compound & case & functional & remark & ⟨Al–X⟩ bond length [angstrom] & minimum first-shell bond length R_min of Al [angstrom] & effective number of neighbours coordinating aluminum & maximum Al displacement from the ideal position [angstrom] & maximum O displacement from the ideal position [angstrom] \\
\hline
(La, Al) co-substituted perovskite BaTiO3 (3 La on Ba sites and 3 Al on Ti sites per 8 formula units) & one SQS realization, zero-stress geometry, s.g. Cm & r²SCAN+rVV10 & not checked against measurements & 1.953 & 1.922 & 6 & 0.02 & 0.12 \\